Simulation summary

gaseous ZrF(OH)2, name: fluorodihydroxozirconium by ωB97M-V//ωB97X-D3(BJ) → energy of the optimised cation relative to the vertically ionised molecule -0.26 eV, anion relaxation energy (E_relaxed − E_neutral geometry) -0.06 eV
gaseous InCpMe2, name: (cyclopentadienyl)dimethylindium by ωB97M-V//ωB97X-D3(BJ) → energy of the optimised cation relative to the vertically ionised molecule -0.56 eV
gaseous Mo(OMe), name: methoxomolybdenum by ωB97M-V//ωB97X-D3(BJ) → energy of the optimised cation relative to the vertically ionised molecule -0.13 eV, anion relaxation energy (E_relaxed − E_neutral geometry) -0.03 eV
gaseous AlH3(NHMe2), name: (dimethylamine)trihydridoaluminium by ωB97M-V//ωB97X-D3(BJ) → energy of the optimised cation relative to the vertically ionised molecule -1.10 eV